| crystal | space group | method | result |
|---|---|---|---|
| Tl5BrCl4 | R-3m | HSE06 | calculated band gap E_g 2.91 eV |
| NiRuCuGe | F-43m | r2SCAN | number of 4s electrons per germanium atom in filled states 1.4; E_F-referenced center of mass of the occupied Ge 4s partial DOS -9.97 eV; number of 4p electrons per germanium atom in filled states 2.9; E_F-referenced center of mass of the occupied Ge 4p partial DOS -4.71 eV |
| U₂NiSb₄ | P4̄m2, #115 | r²SCAN+rVV10 | average volume per atom 24.6 Å^3/atom |
| C12H10ClN3O4 | P-1 | r²SCAN+rVV10 | ΔE(VB1–VB2) 0.38 eV |
| KGdMnS₃ | Cmcm, #63 | r²SCAN+rVV10 | electron density-of-states effective mass 3.7 mₑ; electron effective density of states (Nc) at 300 K 1.8e+20 cm^-3; splitting between the lowest CB and the next like-spin CB 0.07 eV; m_h* 3.1 mₑ; m*_DOS,h 4.1 mₑ; effective valence band density of states (300 K) 2.1e+20 cm^-3 |
| Au₂GaBi | Pmmn, #59 | r2SCAN | plasma energy 5.89 eV; r.m.s. Fermi speed 9.03 ×10⁵ m/s; interconnect figure of merit ρλ 13.7 ×10⁻¹⁶ Ω m²; minimum plasma frequency 5.46 eV; largest intraband plasma frequency 6.39 eV; product of resistivity and electron mean free path along the most favourable axis 12.0 ×10⁻¹⁶ Ω m² |
| SrCa₂CdF₈ | Pmmm, #47 | HSE06 | calculated minimum direct energy gap 7.36 eV; calculated E_gap with SO coupling 7.30 eV |
| BaLuCuSe3 | Cmcm | r²SCAN+rVV10 | electron density-of-states effective mass 0.60 mₑ; electron effective density of states (Nc) at 300 K 1.2e+19 cm^-3; spacing of the two lowest CBs 0.51 eV; m_h* 0.68 mₑ; m*_DOS,h 0.76 mₑ; effective valence band density of states (300 K) 1.7e+19 cm^-3 |
| SrZrNbIr₂ | I4̄m2, #119 | r2SCAN | electric field gradient V_zz at Sr 4.82 ×10²¹ V/m²; asymmetry parameter η of the Sr EFG tensor 0.00; Sr quadrupolar coupling magnitude 35.5 MHz; highest-frequency Sr NQR line 5.92 MHz; electric field gradient V_zz at Zr 12.7 ×10²¹ V/m²; asymmetry parameter η of the Zr EFG tensor 0.00 |
| Ba₃Ag₃In₂ | Cmcm, #63 | r2SCAN | mean Ba Bader volume 31.8 Å3; mean Ag Bader volume 32.8 Å3; mean In Bader volume 31.3 Å3 |
| SrIn₄Ga | Cmcm, #63 | r2SCAN | electric field gradient V_zz at Sr 1.56 ×10²¹ V/m²; asymmetry parameter η of the Sr EFG tensor 0.68; Sr quadrupolar coupling magnitude 11.5 MHz; highest-frequency Sr NQR line 1.85 MHz; electric field gradient V_zz at Ga 1.16 ×10²¹ V/m²; asymmetry parameter η of the Ga EFG tensor 0.78 |
| HfCuBi | I4/mmm, #139 | r²SCAN+rVV10 | maximum ρλ over the transport axes 238 ×10⁻¹⁶ Ω m² |
| InOF | P41212 | r2SCAN | ΔE(VB1–VB2) 0.26 eV |
| AgAlTe₂ | Pmn2₁, #31 | r²SCAN+rVV10 | bulk modulus K 45 GPa |
| BaAg(SeO₄)₂ | P1̄, #2 | r2SCAN | ratio of bulk modulus to shear modulus 2.22; speed of longitudinal sound waves 3.87 km/s; speed of sound (transverse waves) 2.05 km/s; average speed of sound 2.30 km/s; Debye temperature T_D 279 K; lower limit of lattice thermal conductivity 0.74 W/m·K |
| Na₅SnAs₃ | P2₁/c, #14 | r2SCAN | mean Na Bader volume 10.7 Å3; mean Sn Bader volume 24.9 Å3; mean As Bader volume 47.4 Å3 |
| HfPt₂Ga₂ | Pmmn, #59 | r2SCAN | plasma energy 4.16 eV; r.m.s. Fermi speed 5.18 ×10⁵ m/s; interconnect figure of merit ρλ 16.1 ×10⁻¹⁶ Ω m²; minimum plasma frequency 2.61 eV; largest intraband plasma frequency 4.82 eV; product of resistivity and electron mean free path along the most favourable axis 12.2 ×10⁻¹⁶ Ω m² |
| TlPuCl₆ | R3̄, #148 | r²SCAN+rVV10 | magnetic polarization J 0.14 T |
| PdAu₂Bi₄ | C2/m, #12 | r²SCAN+rVV10 | bare Drude plasma energy 6.25 eV; lowest of the three principal unscreened plasma energies 4.86 eV; lowest plasmon energy 10.61 eV; Q_LSP (−ε′/ε″) at 633 nm 1.2; fraction of incident sunlight absorbed by an opaque specimen 23 %; daylight transmittance of a 10 nm film 24 % |
| ScHBrCl | P6₃mc, #186 | r²SCAN+rVV10 | avg. Bader charge (Sc) 1.87 e; avg. Bader charge (H) -0.58 e; avg. Bader charge (Br) -0.60 e; avg. Bader charge (Cl) -0.69 e |
| GdNi₂O₄ | Fd3̄m, #227 | HSE06 | calculated band gap E_g 0.00 eV |
| Eu2RuH6 | Fm-3m | r2SCAN | average volume per atom 11.6 Å^3/atom |
| Ba2Mg3Ag2 | C2/m | r2SCAN | Mg–Ag nearest-neighbor distance 2.90 Å; Ba–Ag nearest-neighbor distance 3.38 Å |
| C₈H₂₀Cl₃NPd | Immm, #71 | r²SCAN+rVV10 shifted to the HSE06 gap | zero-frequency electronic refractive index 1.65; ε_∞ 2.72; RI at 589 nm 1.68; Δn(λ → ∞) 0.148; Δn(589 nm) 0.174; Abbe number V_d 29 |